[r2SCAN] strontium uranium nitride Sr3U4N9 (space group R3, No. 146): in-plane electron effective mass m*ab = 17 m₀, electron effective mass along [001] = 8.8 m₀
[r2SCAN] thallium terbium tungsten oxide TlTbW2O8 (space group C2/c, No. 15): effective mass mn* for electrons 18° away from the c axis = 1.1 m₀, electron mass in a direction 18° away from the perpendicular to the b–c plane = 2.8 m₀, effective electron mass in the b direction = 7.1 m₀
[r2SCAN+rVV10] rubidium sodium cadmium phosphide Rb2Na2CdP2 (space group R-3m, No. 166): in-plane electron effective mass m*ab = 0.28 m₀, electron effective mass along [001] = 0.29 m₀
[r2SCAN+rVV10] K2NaTlAs2 (space group Ibam): effective electron mass in the a direction = 0.43 m₀, effective electron mass in the b direction = 0.85 m₀, electron effective mass along [001] = 0.90 m₀
[r2SCAN] KGeVS3 (space group P21/m, No. 11): effective electron mass in the b direction = 2.3 m₀, me* at 15° from the ab-plane normal = 4.5 m₀, electron effective mass in a direction tilted 15 degrees from the a axis = 15 m₀
[r2SCAN+U] Ba4Mn2PtO10 (space group Cmce): electron effective mass along [001] = 3.0 m₀, effective electron mass in the a direction = 6.6 m₀
[r2SCAN] TaO2(OH) (space group P1, No. 1): me* along [011] = 0.49 m₀, me* along [110] = 0.76 m₀, me* along [101] = 13 m₀
[r2SCAN] BaCN2 (space group Pnma, No. 62): effective electron mass in the b direction = 0.58 m₀, electron effective mass along [001] = 0.63 m₀, effective electron mass in the a direction = 1.1 m₀
[r2SCAN+U] Co2GeO3 (space group P-1, No. 2): electron effective mass along a direction 18° from [1−1−1] = 1.2 m₀, electron mass in a direction 16° away from the perpendicular to the b–c plane = 1.9 m₀, electron effective mass along a direction 15° from [01−1] = 17 m₀
[r2SCAN+U+rVV10] titanium chloride TiCl3 (space group P31, No. 144): in-plane electron effective mass m*ab = 9.8 m₀
[r2SCAN] thallium bismuth fluoride Tl5BiF8 (space group R-3m, No. 166): in-plane electron effective mass m*ab = 1.2 m₀, electron effective mass along [001] = 1.3 m₀
[r2SCAN+U+rVV10] TiICl2 (space group Amm2, No. 38): effective electron mass in the a direction = 4.6 m₀, effective electron mass in the b direction = 18 m₀, electron effective mass along [001] = 19 m₀
[r2SCAN+rVV10] ZrP2S6 (space group R3, No. 146): in-plane electron effective mass m*ab = 1.4 m₀, electron effective mass along [001] = 2.7 m₀
[r2SCAN+U] magnesium manganese vanadium oxide MgMn2V4O12 (space group C2, No. 5): electron effective mass along a direction 18° from [101] = 7.6 m₀, electron effective mass along a direction 19° from [10−1] = 12 m₀
[r2SCAN+rVV10] CsScP2Se3S4 (space group C2, No. 5): electron mass in a direction 8° away from the perpendicular to the b–c plane = 0.33 m₀, effective electron mass in the b direction = 0.62 m₀, effective mass mn* for electrons 8° away from the c axis = 3.8 m₀
[r2SCAN+U] YbNiO3 (space group P21/c): effective electron mass in the b direction = 1.6 m₀, electron effective mass in a direction tilted 19 degrees from the a axis = 2.3 m₀, me* at 19° from the ab-plane normal = 5.0 m₀